Calculated properties

formula & system & functional & remark & shortest bond from adsorbate Si to surface Ir [Å] \\
\hline
SiCl2 on Ir(111) bearing a (2×2) quarter layer of O at fcc sites & coverage 0.98 per nm², intact & rev-vdW-DF2 & a bond of the surface opens & 2.34 \\